Rb2MoO2F4 (Ama2), self-trapped hole
functional: r2SCAN
self-trapping energy E_ST: 1.18 eV
level energy relative to the VBM (E − E_VBM): 3.14 eV
lattice distortion energy: 1.96 eV
barrier height for site-to-site hopping: 0.45 eV